DFT results

Zr5BBi3 (P63/mcm) by r2SCAN meta-GGA -> Im ε_inter at ħω = 0.5 eV 75, Im ε_inter at ħω = 0.75 eV 51, Im ε_inter at ħω = 1 eV 34, Im ε_inter at ħω = 1.25 eV 23, Im ε_inter at ħω = 1.5 eV 26, Im ε_inter at ħω = 2 eV 22
C2H9CoNO7P2 (No. 2) by r²SCAN+U+rVV10 -> mean Bader charge on nitrogen atoms -1.23 e, mean Bader charge on hydrogen atoms 0.39 e, mean Bader charge on cobalt atoms 1.50 e, mean Bader charge on carbon atoms -0.37 e, mean Bader charge on phosphorus atoms 3.64 e, mean Bader charge on oxygen atoms -1.47 e
PdRh4Zr5 (No. 123) by r2SCAN meta-GGA -> abs. cross section per particle volume (small sphere in water, 400–700 nm) 21 μm²/μm³, abs. cross section per particle volume (small sphere in water, 700–1350 nm) 5.0 μm²/μm³
Cl4Nb (No. 12) by r²SCAN+rVV10 -> electron occupation of the 4d subshell per niobium atom 3.7, electron occupation of the 3p subshell per chlorine atom 5.3, occupied Cl 3p band centre relative to the VBM -3.06 eV
π-SnS (P213) by r²SCAN+rVV10 -> bulk modulus B 26.8 GPa; vs lab value: SnS (alpha): bulk modulus = 36.6 GPa
Gd2O6Pu (No. 71) by r²SCAN+U -> volume 12.9 Å³/atom
C4H8ClF2NO2 (No. 14) by r²SCAN+rVV10 -> electron effective mass m* 5.20 mₑ
Mn3Ni2Pt3 (Immm) by r2SCAN meta-GGA (remark: metallic, and in good metals electrons carry most of the heat) -> K/G 2.19, longitudinal speed of sound 4.77 km/s, transverse elastic wave velocity v_t 2.54 km/s, Debye velocity 2.84 km/s, Debye temperature 354 K, minimum phonon thermal conductivity 0.96 W m-1 K-1
Cu2PdSnS4 (I-42m) by r2SCAN meta-GGA -> Im ε_inter at ħω = 3 eV 4.1, Im ε_inter at ħω = 5 eV 6.9
SnTe2 (No. 11) by r²SCAN+rVV10 -> mean Bader basin volume V_Bader of Sn 24.0 Å3, mean Bader basin volume V_Bader of Te 36.4 Å3
C7H2F5NO (P21/c) by r²SCAN+rVV10 -> H–N nearest-neighbor distance 1.02 Å, C–O nearest-neighbor distance 1.24 Å, C–F nearest-neighbor distance 1.32 Å, closest C–C contact distance 1.38 Å
GeLaPdSi (No. 63) by r2SCAN meta-GGA -> Im ε_inter at ħω = 0.5 eV 37, Im ε_inter at ħω = 0.75 eV 29, Im ε_inter at ħω = 1 eV 23, Im ε_inter at ħω = 1.25 eV 18, Im ε_inter at ħω = 1.5 eV 19, Im ε_inter at ħω = 2 eV 16
ordered K0.5Na1.5AuBi (No. 6) by r²SCAN+rVV10 -> electron effective mass along b 0.13 mₑ, m_e* along c 0.53 mₑ, effective electron mass along a* 0.85 mₑ
Au2CaMg5 (No. 71) by r2SCAN meta-GGA -> colour parameter L* 90, a* 0.00, color parameter b* 3, chroma C* 3
STeTh (No. 62) by r²SCAN+rVV10 -> mean Bader basin volume V_Bader of Th 21.2 Å3, mean Bader basin volume V_Bader of Te 34.1 Å3, mean Bader basin volume V_Bader of S 23.6 Å3
RbCaLaBr6 (P-31c) by r²SCAN+rVV10 -> magnitude of the Ca quadrupole coupling constant 0.115 MHz, highest nuclear quadrupole resonance frequency of calcium 0.025 MHz, main component V_zz of the EFG tensor at La 0.83 ×10²¹ V/m², lanthanum electric field gradient (EFG) asymmetry parameter 0.00, magnitude of the La quadrupole coupling constant 4.11 MHz, highest nuclear quadrupole resonance frequency of lanthanum 0.881 MHz
HoPd2Sn (No. 225) by r2SCAN meta-GGA -> Fermi-level density of states 0.45 per eV per atom
O6RuSr2Zn (No. 14) by HSE06 hybrid DFT -> calculated band gap E_g 0.91 eV
Y2Ni3CuP4 (P-4m2) by r2SCAN meta-GGA -> volume 14.4 Å³/atom
Mg3CuAu4 (P4/mmm) by r2SCAN meta-GGA -> Fermi-level density of states 0.27 per eV per atom
C3H4N9O3Rb (No. 2) by r²SCAN+rVV10 -> O–H nearest-neighbor distance 0.98 Å, C–H nearest-neighbor distance 1.09 Å, O–N nearest-neighbor distance 1.22 Å, closest N–N contact distance 1.31 Å, C–N nearest-neighbor distance 1.32 Å, Rb–N nearest-neighbor distance 2.88 Å
Al4SrZn2 (No. 65) by r2SCAN meta-GGA -> abs. cross section per particle volume (small sphere in water, 400–700 nm) 9.0 μm²/μm³, abs. cross section per particle volume (small sphere in water, 700–1350 nm) 2.9 μm²/μm³
IO8RbV2 (No. 12) by r²SCAN shifted to the HSE06 gap -> refractive index in the long-wavelength limit 2.13, high-frequency dielectric constant ε_∞ 4.52, index of refraction n for 589 nm light 2.29, birefringence in the long-wavelength limit 0.112, refractive-index anisotropy at 589 nm 0.208, photon energy hν at the 1 per micron onset of direct absorption 2.96 eV
Ca5Cu2Sn (No. 140), Sn-119 Moessbauer spectrometry by r2SCAN meta-GGA -> Sn isomer shift δ (vs. CaSnO3 or SnO2) 1.85 mm/s, electric quadrupole splitting at the tin nucleus -0.25 mm/s, main component V_zz of the EFG tensor at Sn 2.99 ×10²¹ V/m², tin electric field gradient (EFG) asymmetry parameter 0.00